DFT results

detailed balance with unit sticking on r²SCAN+rVV10//rev-vdW-DF2 gives C6H6 adsorbed on Mo(321) (remark: the same calculation in rev-vdW-DF2 missed its lab check on binding energies) a log10 of the desorption rate constant in s⁻¹ (200 °C) of -13.5, a log10 of the desorption rate constant in s⁻¹ (300 °C) of -8.2 and a log10 of the desorption rate constant in s⁻¹ (400 °C) of -4.5. HISS gives a Mo vacancy near the interface of h-BN on monolayer MoS2 (distance 3.1 Å from interface 2 into the MoS2 monolayer, site bonded to 6 S atoms) (remark: one site in one model; the carrier is trapped on other atoms nearby; not converged with the cell's size; a broken-symmetry spin state; the same calculation in HSE06 missed its lab check) a transition level above valence band of monolayer MoS2 (+1/0) of 0.03 eV, a transition level above valence band of monolayer MoS2 (0/-1) of 0.97 eV and a transition level above valence band of monolayer MoS2 (-1/-2) of 1.75 eV.